Simulation summary

triclinic CdHgZnTe<sub>3</sub> (space group No. 1) / HSE06 (remark: doubtful: it includes the strain energy of another functional's geometry) / excess enthalpy over a mechanical mixture of Cc Cd<sub>2</sub>ZnTe<sub>3</sub> and Cc Hg<sub>2</sub>ZnTe<sub>3</sub>: 0.718 meV/atom
Cd3HgZn2Te6 (space group P1) / PBE+D3 (remark: doubtful: it includes the strain energy of another functional's geometry) / excess enthalpy over a mechanical mixture of Cc Cd<sub>2</sub>ZnTe<sub>3</sub> and Cc Hg<sub>2</sub>ZnTe<sub>3</sub>: 1.074 meV/atom